the reaction cyclo[CCH(O)CHCHCHCH]* → cyclo[CCCH(O)CHCHCH]* + H* on Ru(10-11) by rev-vdW-DF2 => C-H distance in the transition state (breaking bond) 1.58 Å, magnitude of the transition state's imaginary frequency (rigid slab) 929 cm-1, net Bader charge on the adsorbate in the transition state -1.25 e, zero-point correction to the forward barrier -0.15 eV
reaction Ni(CH2CHCH2)(Cp)* → Ni(cyclo[CCHCHCHCH])(CH2CHCH2)* + H* on Ni(111) by rev-vdW-DF2 => C-H distance in the transition state (breaking bond) 1.65 Å, magnitude of the transition state's imaginary frequency (rigid slab) 817 cm-1, net Bader charge on the adsorbate in the transition state -0.18 e, zero-point correction to the forward barrier -0.11 eV
reaction CH3* → CH2* + H* on Al/Ni-terminated NiAl(110) precovered with 5.3 CH3 per nm², slab area 0.94 × 10⁻¹⁴ cm² per cell by rev-vdW-DF2 => C-H distance in the transition state (breaking bond) 1.82 Å, magnitude of the transition state's imaginary frequency (rigid slab) 747 cm-1, net Bader charge on the adsorbate in the transition state -0.83 e, zero-point correction to the forward barrier -0.14 eV
surface step CH2CHCHCH2O* + O* → CH2CHCHCHO* + OH* on the (211) face of rhodium by rev-vdW-DF2 => C-H distance in the transition state (breaking bond) 1.38 Å, H-O distance in the transition state (forming bond) 1.22 Å, magnitude of the transition state's imaginary frequency (rigid slab) 1411 cm-1, net Bader charge on the adsorbate in the transition state -0.99 e, zero-point correction to the forward barrier -0.19 eV
the reaction chd* → cyclo[CH2CHCHCHCHCH]* + H* on Si-terminated tetragonal WSi2(112), chd: 1,3-cyclohexadiene by rev-vdW-DF2 => C-H distance in the transition state (breaking bond) 1.44 Å, magnitude of the transition state's imaginary frequency (rigid slab) 945 cm-1, net Bader charge on the adsorbate in the transition state -0.66 e, zero-point correction to the forward barrier -0.19 eV
C2H6(ads) → C2H5(ads) + H(ads) on Si-terminated tetragonal MoSi2(112) by rev-vdW-DF2 => C-H distance in the transition state (breaking bond) 1.45 Å, magnitude of the transition state's imaginary frequency (rigid slab) 1255 cm-1, net Bader charge on the adsorbate in the transition state -0.35 e, zero-point correction to the forward barrier -0.16 eV
elementary step CH3NH2* → CH2NH2* + H* on the Si-terminated (011) surface of IrSi (axes b < a < c) by rev-vdW-DF2 => C-H distance in the transition state (breaking bond) 1.48 Å, magnitude of the transition state's imaginary frequency (rigid slab) 975 cm-1, net Bader charge on the adsorbate in the transition state -0.08 e, zero-point correction to the forward barrier -0.17 eV
the reaction C2H2* → CHC* + H* on Si-terminated C54-TiSi2(111) by rev-vdW-DF2 => C-H distance in the transition state (breaking bond) 1.65 Å, magnitude of the transition state's imaginary frequency (rigid slab) 918 cm-1, net Bader charge on the adsorbate in the transition state -2.19 e, zero-point correction to the forward barrier -0.15 eV
dissociation of adsorbed CH3CH2CH into CH3CH2C* and H* on Si-terminated TaSi2(10-12) by rev-vdW-DF2 => C-H distance in the transition state (breaking bond) 1.54 Å, magnitude of the transition state's imaginary frequency (rigid slab) 933 cm-1, net Bader charge on the adsorbate in the transition state -1.41 e, zero-point correction to the forward barrier -0.14 eV
the reaction cyclo[CH2CH2CH2CH2CH]* → cyclo[CH2CH2CH2CHCH]* + H* on Si-terminated Mo3Si(110) by rev-vdW-DF2 => C-H distance in the transition state (breaking bond) 1.66 Å, magnitude of the transition state's imaginary frequency (rigid slab) 726 cm-1, net Bader charge on the adsorbate in the transition state -0.97 e, zero-point correction to the forward barrier -0.16 eV
elementary step CH3CH(CH3)O* + * → CH3C(CH3)O* + H* on W(110) by rev-vdW-DF2 => C-H distance in the transition state (breaking bond) 1.56 Å, magnitude of the transition state's imaginary frequency (rigid slab) 1004 cm-1, net Bader charge on the adsorbate in the transition state -0.81 e, zero-point correction to the forward barrier -0.19 eV
the reaction Mo(N(CH3)2)4* + O* → Mo(CH3NCH2)(N(CH3)2)3* + OH* on Mo(110) precovered with 4.6 O per nm², 1.75 nm² cell by rev-vdW-DF2 => C-H distance in the transition state (breaking bond) 1.49 Å, H-O distance in the transition state (forming bond) 1.19 Å, magnitude of the transition state's imaginary frequency (rigid slab) 1214 cm-1, net Bader charge on the adsorbate in the transition state -1.29 e, zero-point correction to the forward barrier -0.12 eV
the reaction Cu(acac)2* → Cu(CH3C(O)CHC(CH2)O)(acac)* + H* on Al-terminated θ-CuAl2(001) precovered with 5.5 C2H5 per nm², 1.83 nm² cell, acac: acetylacetonate by rev-vdW-DF2 (remark: the surface itself rearranges; the layer rearranges into a higher form than its reference, and a lower one may exist) => C-H distance in the transition state (breaking bond) 1.68 Å, magnitude of the transition state's imaginary frequency (rigid slab) 980 cm-1, net Bader charge on the adsorbate in the transition state -2.96 e, zero-point correction to the forward barrier -0.17 eV
cyclo[CCCHCHCH]* + * → cyclo[CCCCHCH]* + H* on IrAl(110) (Al/Ir-terminated) by rev-vdW-DF2 => C-H distance in the transition state (breaking bond) 1.73 Å, magnitude of the transition state's imaginary frequency (rigid slab) 823 cm-1, net Bader charge on the adsorbate in the transition state -1.30 e, zero-point correction to the forward barrier -0.16 eV
elementary step CH3CH2CH2C* + * → CH2CH2CH2C* + H* on Ir(111) by rev-vdW-DF2 => C-H distance in the transition state (breaking bond) 1.53 Å, magnitude of the transition state's imaginary frequency (rigid slab) 817 cm-1, net Bader charge on the adsorbate in the transition state -0.17 e, zero-point correction to the forward barrier -0.14 eV
dissociation of adsorbed CH3CH2C into adsorbed CH3CHC and H on the Ni/Si-terminated NiSi(111) surface by rev-vdW-DF2 => C-H distance in the transition state (breaking bond) 1.56 Å, magnitude of the transition state's imaginary frequency (rigid slab) 820 cm-1, net Bader charge on the adsorbate in the transition state -1.76 e, zero-point correction to the forward barrier -0.14 eV